Relaxed structures from a DFT study of HCl adsorbed on Si-terminated tetragonal WSi2(112) precovered with 14.5 O per nm²

They can include metastable forms and reference structures, such as a clean host or a free molecule. Learned potentials proposed many of the starting structures, and made any amorphous part.

A slab (ClHO18Si60W24), relaxed in rev-vdW-DF2 with the first 48 atoms held:
104
Lattice="12.8777 0 0 -3.2607 9.6582 0 0 0 25" pbc="T T F"
Si 3.079 3.092 6
Si 9.518 3.092 6
Si -0.154 6.311 6
Si 6.285 6.311 6
Si 3.051 9.531 6
Si 9.49 9.531 6
Si 5.51 2.3 6.67
Si 11.949 2.3 6.67
Si 2.276 5.519 6.67
Si 8.715 5.519 6.67
Si -0.957 8.739 6.67
Si 5.482 8.739 6.67
W 1.479 1.485 7.322
W 7.918 1.485 7.322
W 4.685 4.705 7.322
W 11.124 4.705 7.322
W 1.451 7.924 7.322
W 7.89 7.924 7.322
Si 3.887 0.671 7.973
Si 10.326 0.671 7.973
Si 0.654 3.89 7.973
Si 7.093 3.89 7.973
Si 3.86 7.109 7.973
Si 10.299 7.109 7.973
Si 3.085 3.098 8.643
Si 9.524 3.098 8.643
Si -0.148 6.317 8.643
Si 6.29 6.317 8.643
Si 3.057 9.537 8.643
Si 9.496 9.537 8.643
W 5.493 2.283 9.294
W 11.932 2.283 9.294
W 2.26 5.503 9.294
W 8.699 5.503 9.294
W -0.973 8.722 9.294
W 5.465 8.722 9.294
Si 1.462 1.468 9.946
Si 7.901 1.468 9.946
Si 4.668 4.688 9.946
Si 11.107 4.688 9.946
Si 1.435 7.907 9.946
Si 7.874 7.907 9.946
Si 3.893 0.676 10.616
Si 10.332 0.676 10.616
Si 0.66 3.896 10.616
Si 7.099 3.896 10.616
Si 3.866 7.115 10.616
Si 10.304 7.115 10.616
W 3.072 3.089 11.228
W 9.527 3.09 11.204
W -0.146 6.308 11.203
W 6.276 6.311 11.229
W 3.06 9.529 11.204
W 9.481 9.53 11.229
Si 5.403 8.646 12.045
Si -0.992 8.761 12.048
Si 11.866 2.207 12.051
Si 5.476 2.322 12.05
Si 2.196 5.418 12.055
Si 8.681 5.543 12.051
Si 1.576 1.5 12.519
Si 8.033 1.531 12.549
Si 4.78 4.721 12.517
Si 7.985 7.94 12.52
Si 1.562 7.967 12.546
Si 11.243 4.744 12.55
W 10.264 0.625 13.224
W 3.978 0.652 13.18
W 0.6 3.836 13.23
W 7.185 3.873 13.184
W 3.796 7.071 13.213
W 10.39 7.09 13.182
O 5.913 0.597 14.522
O 9.115 3.812 14.516
O -0.556 7.033 14.515
O 0.007 2.862 14.892
O 3.219 6.089 14.88
O 6.405 9.317 14.892
Si 6.498 2.18 14.968
Si 3.764 2.341 14.99
Si 9.71 5.391 14.966
Si 6.978 5.557 15.01
Si 5.268 8.159 15.048
Si 0.032 8.614 14.963
Si -2.703 8.778 14.998
Si 11.729 1.727 15.072
Si 9.309 2.218 15.085
Si 2.066 4.962 15.091
Si -0.358 5.44 15.083
Si 2.839 8.656 15.067
O 12.425 0.29 15.505
O 2.738 3.505 15.48
O 5.989 6.746 15.508
O 7.873 1.903 15.863
O 5.141 2.601 15.866
O 11.086 5.12 15.859
O 8.362 5.806 15.879
O 1.41 8.342 15.858
O -1.32 9.034 15.869
O 10.576 2.208 16.166
O 0.904 5.439 16.171
O 4.104 8.607 16.165
H 3.913 7.029 17.629
Cl 3.926 5.852 18.18

A slab (ClHO18Si60W24), relaxed in rev-vdW-DF2 with the first 48 atoms held:
104
Lattice="12.8777 0 0 -3.2607 9.6582 0 0 0 25" pbc="T T F"
Si 3.079 3.092 6
Si 9.518 3.092 6
Si -0.154 6.311 6
Si 6.285 6.311 6
Si 3.051 9.531 6
Si 9.49 9.531 6
Si 5.51 2.3 6.67
Si 11.949 2.3 6.67
Si 2.276 5.519 6.67
Si 8.715 5.519 6.67
Si -0.957 8.739 6.67
Si 5.482 8.739 6.67
W 1.479 1.485 7.322
W 7.918 1.485 7.322
W 4.685 4.705 7.322
W 11.124 4.705 7.322
W 1.451 7.924 7.322
W 7.89 7.924 7.322
Si 3.887 0.671 7.973
Si 10.326 0.671 7.973
Si 0.654 3.89 7.973
Si 7.093 3.89 7.973
Si 3.86 7.109 7.973
Si 10.299 7.109 7.973
Si 3.085 3.098 8.643
Si 9.524 3.098 8.643
Si -0.148 6.317 8.643
Si 6.29 6.317 8.643
Si 3.057 9.537 8.643
Si 9.496 9.537 8.643
W 5.493 2.283 9.294
W 11.932 2.283 9.294
W 2.26 5.503 9.294
W 8.699 5.503 9.294
W -0.973 8.722 9.294
W 5.465 8.722 9.294
Si 1.462 1.468 9.946
Si 7.901 1.468 9.946
Si 4.668 4.688 9.946
Si 11.107 4.688 9.946
Si 1.435 7.907 9.946
Si 7.874 7.907 9.946
Si 3.893 0.676 10.616
Si 10.332 0.676 10.616
Si 0.66 3.896 10.616
Si 7.099 3.896 10.616
Si 3.866 7.115 10.616
Si 10.304 7.115 10.616
W 3.07 3.082 11.197
W 9.525 3.09 11.213
W -0.146 6.303 11.197
W 6.278 6.308 11.218
W 3.054 9.521 11.205
W 9.476 9.54 11.233
Si 2.232 5.468 12.034
Si 8.673 5.545 12.03
Si -1.002 8.758 12.024
Si 5.433 2.305 12.054
Si 11.889 2.26 12.101
Si 5.416 8.662 12.064
Si 4.759 4.726 12.541
Si 11.254 4.743 12.543
Si 1.572 7.943 12.537
Si 7.949 7.977 12.514
Si 1.578 1.508 12.58
Si 8.004 1.513 12.551
W 7.146 3.861 13.135
W 3.921 0.61 13.187
W 10.266 0.694 13.213
W 0.723 3.862 13.198
W 3.873 7.075 13.239
W 10.366 7.091 13.178
O 8.972 3.839 14.543
O 5.763 0.592 14.572
O -0.679 6.895 14.558
O 2.508 3.626 14.775
Si 6.826 5.607 14.79
Si -2.839 8.873 14.822
Si 6.319 2.213 14.915
Si 9.555 5.428 14.936
Si -0.002 8.431 14.852
Si 11.623 1.913 15.047
Si 1.927 5.17 15.028
O 3.092 6.269 15.026
O 5.699 6.782 15.043
Si 5.214 8.381 15.013
O 6.467 9.39 14.988
Si 3.472 2.25 15.122
Si 9.154 2.23 15.086
O -0.283 3.256 15.063
Si 2.779 8.635 15.079
Si -0.508 5.162 15.154
O 12.577 0.563 15.398
O 4.956 2.745 15.722
O 8.144 5.949 15.729
O 7.696 1.948 15.839
O 1.335 8.264 15.831
O 10.878 5.12 15.894
O -1.428 8.878 15.908
O 10.424 2.199 16.171
O 0.788 5.364 16.211
O 4.065 8.716 16.155
H 1.979 0.086 16.432
Cl 2.539 1.796 17.035

A slab (ClHO18Si60W24), relaxed in rev-vdW-DF2 with the first 48 atoms held:
104
Lattice="12.8777 0 0 -3.2607 9.6582 0 0 0 25" pbc="T T F"
Si 3.079 3.092 6
Si 9.518 3.092 6
Si -0.154 6.311 6
Si 6.285 6.311 6
Si 3.051 9.531 6
Si 9.49 9.531 6
Si 5.51 2.3 6.67
Si 11.949 2.3 6.67
Si 2.276 5.519 6.67
Si 8.715 5.519 6.67
Si -0.957 8.739 6.67
Si 5.482 8.739 6.67
W 1.479 1.485 7.322
W 7.918 1.485 7.322
W 4.685 4.705 7.322
W 11.124 4.705 7.322
W 1.451 7.924 7.322
W 7.89 7.924 7.322
Si 3.887 0.671 7.973
Si 10.326 0.671 7.973
Si 0.654 3.89 7.973
Si 7.093 3.89 7.973
Si 3.86 7.109 7.973
Si 10.299 7.109 7.973
Si 3.085 3.098 8.643
Si 9.524 3.098 8.643
Si -0.148 6.317 8.643
Si 6.29 6.317 8.643
Si 3.057 9.537 8.643
Si 9.496 9.537 8.643
W 5.493 2.283 9.294
W 11.932 2.283 9.294
W 2.26 5.503 9.294
W 8.699 5.503 9.294
W -0.973 8.722 9.294
W 5.465 8.722 9.294
Si 1.462 1.468 9.946
Si 7.901 1.468 9.946
Si 4.668 4.688 9.946
Si 11.107 4.688 9.946
Si 1.435 7.907 9.946
Si 7.874 7.907 9.946
Si 3.893 0.676 10.616
Si 10.332 0.676 10.616
Si 0.66 3.896 10.616
Si 7.099 3.896 10.616
Si 3.866 7.115 10.616
Si 10.304 7.115 10.616
W 3.07 3.091 11.229
W 9.526 3.088 11.204
W -0.146 6.31 11.205
W 6.276 6.311 11.229
W 3.06 9.529 11.204
W 9.484 9.528 11.228
Si 2.198 5.427 12.045
Si 8.68 5.541 12.048
Si 11.868 2.199 12.055
Si 5.475 2.324 12.051
Si 5.4 8.645 12.051
Si -0.99 8.761 12.05
Si 1.574 1.502 12.517
Si 4.779 4.721 12.52
Si 11.235 4.747 12.547
Si 7.987 7.939 12.519
Si 1.567 7.969 12.549
Si 8.037 1.525 12.551
W 10.272 0.616 13.23
W 3.979 0.654 13.183
W 0.591 3.851 13.213
W 7.185 3.871 13.182
W 3.798 7.064 13.224
W 10.39 7.09 13.18
O 5.91 0.592 14.518
O 9.115 3.813 14.516
O -0.552 7.035 14.523
O 0.012 2.871 14.88
O 3.199 6.097 14.892
O 6.419 9.299 14.892
Si 6.504 2.171 14.966
Si 3.772 2.338 15.008
Si 2.062 4.941 15.048
Si 9.705 5.394 14.963
Si 6.97 5.559 14.997
Si 0.033 8.618 14.967
Si -2.702 8.78 14.989
Si 11.737 1.743 15.09
Si 9.314 2.22 15.084
Si -0.367 5.436 15.067
Si 5.263 8.166 15.073
Si 2.843 8.657 15.086
O 12.411 0.286 15.478
O 2.78 3.525 15.505
O 5.959 6.728 15.506
O 7.88 1.901 15.86
O 5.156 2.588 15.877
O 11.083 5.122 15.858
O 8.352 5.815 15.868
O 1.407 8.341 15.863
O -1.325 9.04 15.865
O 10.576 2.22 16.172
O 0.898 5.386 16.166
O 4.11 8.646 16.167
H 0.696 3.811 17.622
Cl 0.701 2.638 18.184

A slab (ClHO18Si60W24), relaxed in rev-vdW-DF2 with the first 48 atoms held:
104
Lattice="12.8777 0 0 -3.2607 9.6582 0 0 0 25" pbc="T T F"
Si 3.079 3.092 6
Si 9.518 3.092 6
Si -0.154 6.311 6
Si 6.285 6.311 6
Si 3.051 9.531 6
Si 9.49 9.531 6
Si 5.51 2.3 6.67
Si 11.949 2.3 6.67
Si 2.276 5.519 6.67
Si 8.715 5.519 6.67
Si -0.957 8.739 6.67
Si 5.482 8.739 6.67
W 1.479 1.485 7.322
W 7.918 1.485 7.322
W 4.685 4.705 7.322
W 11.124 4.705 7.322
W 1.451 7.924 7.322
W 7.89 7.924 7.322
Si 3.887 0.671 7.973
Si 10.326 0.671 7.973
Si 0.654 3.89 7.973
Si 7.093 3.89 7.973
Si 3.86 7.109 7.973
Si 10.299 7.109 7.973
Si 3.085 3.098 8.643
Si 9.524 3.098 8.643
Si -0.148 6.317 8.643
Si 6.29 6.317 8.643
Si 3.057 9.537 8.643
Si 9.496 9.537 8.643
W 5.493 2.283 9.294
W 11.932 2.283 9.294
W 2.26 5.503 9.294
W 8.699 5.503 9.294
W -0.973 8.722 9.294
W 5.465 8.722 9.294
Si 1.462 1.468 9.946
Si 7.901 1.468 9.946
Si 4.668 4.688 9.946
Si 11.107 4.688 9.946
Si 1.435 7.907 9.946
Si 7.874 7.907 9.946
Si 3.893 0.676 10.616
Si 10.332 0.676 10.616
Si 0.66 3.896 10.616
Si 7.099 3.896 10.616
Si 3.866 7.115 10.616
Si 10.304 7.115 10.616
W 3.064 3.102 11.233
W 9.521 3.082 11.205
W -0.147 6.31 11.213
W 6.276 6.301 11.197
W 3.06 9.522 11.197
W 9.484 9.528 11.218
Si 5.464 2.319 12.024
Si 5.438 8.687 12.035
Si -0.998 8.764 12.03
Si 11.883 2.224 12.065
Si 2.217 5.479 12.101
Si 8.639 5.525 12.054
Si 1.539 1.538 12.514
Si 8.039 1.504 12.537
Si 7.965 7.946 12.541
Si 1.582 7.963 12.543
Si 4.784 4.727 12.581
Si 11.21 4.732 12.551
W 10.352 7.081 13.135
W 10.338 0.635 13.239
W 3.954 0.652 13.178
W 7.127 3.829 13.187
W 0.594 3.913 13.213
W 3.929 7.081 13.198
O -0.7 7.058 14.542
O 5.789 0.455 14.558
O 8.969 3.812 14.572
Si 3.629 2.435 14.821
O 5.712 6.843 14.776
Si -2.845 8.826 14.79
Si 6.466 1.992 14.852
Si 9.527 5.433 14.915
Si -0.116 8.647 14.937
O 12.167 0.343 15.045
Si 11.682 1.941 15.013
O 0.056 2.951 14.988
Si 1.952 5.132 15.047
Si 5.133 8.388 15.028
O 6.301 9.485 15.025
Si 9.247 2.198 15.079
Si -0.517 5.45 15.086
Si 6.679 5.469 15.122
O 2.923 6.476 15.063
Si 2.698 8.381 15.155
O 2.906 3.783 15.399
O 8.163 5.966 15.72
O -1.527 9.169 15.729
O 7.803 1.825 15.83
O 10.903 5.168 15.84
O 5.041 2.441 15.906
O 1.207 8.339 15.894
O 10.532 2.277 16.155
O 0.753 5.418 16.171
O 3.994 8.582 16.212
H 5.189 3.31 16.429
Cl 5.75 5.013 17.037
